Computed values

Compound, Symmetry, Case, Functional, Remark, Result
rock-salt nickel oxide, -, temperature: 300, Boltzmann equation in the hybrid HSE06, -, "mean width of the phonons, as a share of their frequency, at 300 K by the Boltzmann equation in HSE06 1.50 %; share of the lattice thermal conductivity that is tunnelling between modes at 300 K by the Boltzmann equation in HSE06 0.00 %"
Be2Ge2As3P, C2, (111) surface, r2SCAN+rVV10, may be polar, surface energy 1.3 J/m²
monoclinic Ba₂BiTaO₆, -, -, r2SCAN, -, shear modulus 46 GPa; Young's modulus 125 GPa
Rh₂ZrSi, Pnma, (1 0 1) slab, r2SCAN, -, surface energy 2.1 J/m²
Cd4ZnS5, R3m, -, HSE06, -, calculated band gap 2.2 eV
PbCo₂(HPO₃)₃, R3m, -, r2SCAN+U, -, shear modulus 33 GPa; Young's modulus 88 GPa
Y5Te7, C2/m, -, r2SCAN+rVV10, -, magnetic moment 0.0 μB per atom
Ca₂Sn₃O₈, P6₃mc, -, r2SCAN, -, formation energy -2.3 eV per atom
CaMg₂P₂, P-3m1, -, HSE06, -, calculated least direct gap 3.19 eV; density 2.32 g/cm³; energy above competing phases -108 meV/atom
Mn₃Co₄Si, R-3m, -, r2SCAN, -, shear modulus 126 GPa; Young's modulus 317 GPa
Sr₂CuF₆, Cmce, -, r2SCAN+U, -, formation energy -3.5 eV per atom
Li₂SrZn₂Si₂, R-3m, -, PBEsol, -, magnetic moment 0.0 μB per atom
NdIrSi₃, I4mm, -, r2SCAN, -, formation energy -0.9 eV per atom
KSnAs, P63mc, (10-10) surface, r2SCAN+rVV10, -, surface energy 0.6 J/m²
Mo2C, Pbcn, -, r2SCAN, -, "phonon-limited resistivity at 300 K along the best direction in r2SCAN, with any correction for spin-orbit coupling 30.52 μΩ cm"
ZnSb2O4, P42/mbc, (210) surface, r2SCAN, -, surface energy 0.4 J/m²
Nd₂ZnIrO₆, P2₁/c, -, r2SCAN, 4f levels left out, calculated band gap 0.3 eV
AgCu2PS4, Pmn21, -, r2SCAN, -, formation energy -0.3 eV per atom
TlNbO₄, C2/c, -, r2SCAN, -, formation energy -2.0 eV per atom
AgCu₂SbS₄, I-42m, -, HSE06, -, calculated band gap 0.7 eV
Sr₅Mo₂N₇, P-1, -, r2SCAN+rVV10, -, bulk modulus 74 GPa
Ni2Mn3O8, P63mc, -, r2SCAN+U+rVV10, -, volume 10 Å³ per atom
α-BaZn2As2, Pnma, -, r2SCAN+rVV10, -, calculated Kane energy of the transition across the least direct gap 0.00 eV
Mg₅In₃, Fmmm, -, r2SCAN, -, "resistivity at 300 K of a square wire 8 nm wide in r2SCAN, with any correction for spin-orbit coupling 14.2 μΩ cm; Drude lifetime of the electrons at 300 K in r2SCAN, with any correction for spin-orbit coupling 11.1 fs; phonon-limited resistivity at 77 K by Ziman's formula in r2SCAN, with any correction for spin-orbit coupling 1.48 μΩ cm; plasma energy in r2SCAN, with any correction for spin-orbit coupling 7.51 eV; rise of the phonon-limited resistivity with temperature at 300 K in r2SCAN, with any correction for spin-orbit coupling 0.352 % per K; ratio of the highest to the lowest resistivity by direction 1.44"